Q: What does r²SCAN give for an O vacancy near the interface of amorphous La2O3 on amorphous SiO2 (0.1 Å into the amorphous SiO2 from interface 2, at a site bonded to 2 La + 1 Si) (remark: one site in one model; shallow levels aren't counted; a nearby site is lower; a lower state of another sort isn't counted; includes a wider rearrangement of the stack)?
A: The equilibrium charge state for EF = E_VBM of a-La₂O₃ is 2 e and the stable charge state at the CBM of amorphous La₂O₃ is 0.00 e.